Calculated properties

monoclinic ZrO₂, zinc interstitial migration, q = +2 by CCSD(T) embedded in RPA+ (remark: this method missed its lab check) => diffusion barrier in the (1 0 0) plane 2.27 eV
rhombohedral LaAlO₃, hydrogen interstitial migration, q = -1 by RPA+ on r²SCAN's orbitals (remark: this method missed its lab check) => diffusion barrier in the (0 0 1) plane 1.23 eV
α-quartz GeO₂ (P3₁21, trigonal), tantalum interstitial migration, q = +5 by DFT-r2SCAN (remark: r2SCAN's barrier changed by +0.38 eV from the smaller supercell to the larger, so it may not be converged in the cell's size) => Em (3D) 1.93 eV
AlN, Si migration by the interstitial mechanism, wurtzite, charge 0 by RPA+ on HSE06's orbitals (remark: this method missed its lab check) => diffusion barrier in the (0 0 1) plane 0.68 eV